* SrCuGe (space group No. 109), (110) surface, 12.1 Å film: optB88-vdW work function 3.54 eV
* hexagonal chromium disilicide, O_Si center, 1 in 18: r²SCAN computed largest gap near EF 0.203 eV, computed highest occupied to lowest unoccupied eigenvalue gap 0.000 eV [measured: undoped CrSi2 (C40, P6222): band gap = 0.35 eV (single crystal)]
* FrRuF₆ (space group No. 166), (112̄0) surface, 12.2 Å film: HSE06 average nearest-neighbor distance ⟨dNN⟩ 2.022 Å, film thickness (nucleus to nucleus) 10.76 Å, shortest nearest-neighbor distance 1.841 Å
* Bi2Sb2S3 (space group R-3m), neutral S vacancy (6-fold site), 28-atom cell, from the pure elements: HSE06+D3(BJ) (remark: doubtful: it includes the strain energy of another functional's geometry) formation energy E_f 2.68 eV
* Ga₃PAs₂ (space group No. 21), V_P (q = 0) center, 24-atom cell, from the pure elements: HSE06 (remark: doubtful: it includes the strain energy of another functional's geometry) formation energy E_f 3.68 eV
* Mg₂Cd₂HgTe₅ (space group No. 5), V_Te (q = 0) center (next to 2 Cd and 2 Mg), 30-atom cell, from the pure elements: MACE-MPA-0 (machine-learned potential) formation energy E_f 2.82 eV
* YbAuIn (space group P-62m), (10-10) surface, 13.5 Å film: HSE06 work function 3.22 eV
* Fe₈Pt₃Ni (space group No. 47), V_Pt (q = 0) center (next to 10 Fe and 2 Ni), 48-atom cell, from the pure elements: r²SCAN formation energy E_f 3.04 eV